Simulation summary

| Formula | Space group | System | Method | Remark | Result |
|---|---|---|---|---|---|
| Au3CuIn | P21/c | - | r2SCAN meta-GGA | - | ΔE_f -0.1 eV per atom |
| ZrFe6P4 | P-6m2 | - | HSE06 hybrid DFT | - | D(E) averaged from about 0.4 eV below to about 0.4 eV above E_F 0.292 states/eV per atom |
| Y4Ru3Ni | I4/mmm | (100) face, 11.9 Å thick film | HSE06 hybrid DFT | - | calculated band-gap energy 0.0 eV |
| Ag3ClF5 | Imm2 | - | r2SCAN+D3(BJ) | - | mean separation ⟨d⟩ between chlorine and its 2 closest neighbors 2.360 Å |
| 2H-ScCuO2 | - | Ge on the O site, 1 out of 16 | HSE06 hybrid DFT | doubtful: it includes the strain energy of another functional's geometry | substitution energy E_sub 7.9 eV |
| MgMn2Rh3 | P4/mmm | (101) surface, 11.4 Å film | r2SCAN meta-GGA | - | workfunction 3.9 eV |
| ZrUS2Se2 | Pmn21 | - | rev-vdW-DF2 | - | D(E) averaged from about 0.4 eV below to about 0.4 eV above E_F 1.005 states/eV per atom; spin polarization near the Fermi level 88.34 %; largest on-site spin moment 1.927 μB |
| Y4Ni2SiGe3 | Cm | - | OFR2 | - | D(E) averaged from about 0.4 eV below to about 0.4 eV above E_F 0.633 states/eV per atom |
| Sc2TaNbO8 | I-4 | - | AK13 | - | average electronic part of the relative permittivity 5.149; long-wavelength index of refraction (isotropic average) 2.269; birefringence n_∥ − n_⊥ relative to the optic axis -0.120 |
| SeO2 | P212121 | - | PBEsol+D3(BJ) | - | calculated max. energy gap near E_F 3.263 eV; calculated HOMO-LUMO gap 3.263 eV |
| fergusonite LuNbO4 | - | Sn on the Lu site, 1 out of 4 | GGA-PBEsol | - | substitution energy E_sub 6.7 eV |
| GeSi3C | Cm | neutral Ge vacancy (next to 3 C and 1 Si), 40-atom cell, from the pure elements | DFT-LDA | doubtful: it includes the strain energy of another functional's geometry | E_f 3.4 eV |